Calculated properties

Q: What does r2SCAN meta-GGA give for an O atom (bonded to 3 Ga at 1.86 to 1.88 Å) in a-InGaZnO4 obtained at a quenching rate of 3 K ps⁻¹ (quenched structure 3, no defects) (remark: such values missed their lab check; a learned potential made the glass)?
A: The ¹⁷O quadrupolar coupling constant C_Q is 6.35 MHz and the η (EFG) is 0.17.